Simulation summary

According to HISS, F on O's site in amorphous In-Ga oxide (In:Ga = 2:1) (at an O site originally bonded to Ga at 1.86 Å, Ga at 1.94 Å, In at 2.26 Å, Fermi level at the conduction band minimum, against ½F2 and ½O2) (remark: a learned potential made the glass; not checked against measurements; one site in one model; includes a lasting rearrangement of the glass) has an E^f (q = -1) of 1.43 eV.

At the HSE06 on r2SCAN geometries level, an O atom (bonded to 3 In and 1 Ga; 3.68 Å from the defect) at an O vacancy (charge 0; the missing O was bonded to 3 Ga; nearest metals Ga at 1.5 Å, Ga at 1.7 Å, Ga at 2.5 Å, In at 3.0 Å and Ga at 3.3 Å) in a-InGaO (In:Ga = 1:1) (remark: such values missed their lab check; a learned potential made the glass) shows a ¹⁷O quadrupolar coupling constant C_Q of -2.00 MHz.

At the GGA-PBEsol level, the band of the bend of GeH bonded to three Ge (2 modes per cell) at the reacting site after the step O-H* + MoO2Cl2 → O-MoO2Cl* + HCl on Ge(100)-(2×1) with coadsorbed OH and H (one pair per dimer, all OH along one edge of the dimer row) (lateral cell size 1.3 nm²) (remark: the product may have lower forms) shows a harmonic band position averaged over modes with intensities as weights of 530 cm⁻¹.

According to r²SCAN, an O atom (bonded to 4 In; 3.48 Å from the defect) at an O vacancy (charge +2; the missing O was bonded to 2 In and 2 Ga; nearest metals In at 2.2 Å, Ga at 2.4 Å, In at 2.5 Å, Ga at 2.6 Å and Ga at 3.4 Å) in amorphous In-Ga oxide (In:Ga = 3:1) (remark: not checked against measurements; a learned potential made the glass; includes a lasting rearrangement of the glass; without the cell's charged background, about 0.2 eV higher per unit of positive charge; with the core hole its sign may differ) has an initial-state contribution to the O 1s binding energy shift from the average over O atoms in the defect-free film of 0.14 eV and an initial-state ΔBE(O 1s) vs. the same atom without the defect of 0.03 eV.

At the PBEsol on r2SCAN+rVV10 geometries level, a wurtzite-phase Ga₀.₆₇Sc₀.₃₃N (0001) layer between two grounded N-terminated MoN (0001) contacts (abrupt-interface single-domain slab with 8 cation planes, minority cations forming ordered zigzag chains, film lattice imposed in plane on NiAs-type MoN) (remark: not checked against measurements; an electrode reconstructed) shows an out-of-plane electric field Ez inside the film (negative if antiparallel to P) of -1.2 MV/cm.

At the HSE06 on r2SCAN geometries level, an O vacancy (charge +1; the missing O was bonded to 2 Ga and 1 Zn; nearest metals Ga at 1.8 Å, Zn at 2.1 Å, Ga at 2.6 Å, Zn at 3.2 Å and Ga at 3.5 Å) in a-GaZnO (Ga:Zn = 1:1) (remark: not checked against measurements; a learned potential made the glass; this form is never the stable one in HSE06) shows a standard deviation of the full EPR spectrum due to In, Ga and H hyperfine splittings of 92.9 mT, a square root of the second central moment of the full EPR spectrum due to In, Ga and H hyperfine interactions without the nucleus contributing most of 3.7 mT and a fractional spin participation ratio in a supercell of approximately 160 atoms of 0.028.

According to HSE06 on r2SCAN geometries, a Zn atom (bonded to 4 O; 3.72 Å from the defect) at interstitial H (charge -1; as a hydroxyl; nearest metals Zn at 2.4 Å, Ga at 2.5 Å, Ga at 2.5 Å, In at 2.7 Å and Zn at 3.2 Å) in amorphous InGaZnO₄ (a-InGaZnO₄) (remark: such values missed their lab check; a learned potential made the glass; metals trap two of the electrons, and in HSE06 such forms are almost never as stable as charge +1; includes a lasting rearrangement of the glass) has a C_Q(⁶⁷Zn) of 16.7 MHz.

At the scalar-relativistic r2SCAN level, the isolated neutral N–Zr diatomic system (lowest state found, impact parameter b = 0, vs. Ecm) (remark: not checked against measurements; r2SCAN's free Zr atom has a configuration that isn't the lowest in CCSD(T)) shows a distance of closest approach r0 at E = 1 eV of 1.298 angstrom, a distance of closest approach r0 at E = 3 eV of 1.260 angstrom, a distance of closest approach r0 at E = 10 eV of 1.166 angstrom, a distance of closest approach r0 at E = 30 eV of 1.024 angstrom and a distance of closest approach r0 at E = 100 eV of 0.825 angstrom.